Crystal & Method & Remark & Result \\
\hline
single Na adatom on clean MgO(100) & r²SCAN+rVV10 & - & shortest adatom–O bond length at the saddle point of the hop with the lowest activation energy 3.25 Å; Δz from the clean surface's topmost atom, at the saddle point of the hop with the lowest activation energy 2.93 Å; Bader partial charge at the lowest-barrier hop's transition state 0.19 e; abs(m_s) of the adatom from Hirshfeld partitioning, saddle point of the lowest-barrier hop 0.68 Bohr magnetons \\
lone Al adatom on bare anatase TiO2(101) & r²SCAN+rVV10 & the adatom is metastable, as it's lower once it enters or rearranges the surface; it lies within the top layers, so is no ordinary adatom; the program warned about an electronic state & nearest O neighbor distance at the minimum-energy binding site 1.74 Å; perpendicular height over the clean surface's highest atom, in the most favorable site -0.08 Å; Bader charge at the most stable site 2.55 e; Hirshfeld spin moment (absolute value) of the adsorbed atom at its global-minimum adsorption site 0.00 Bohr magnetons \\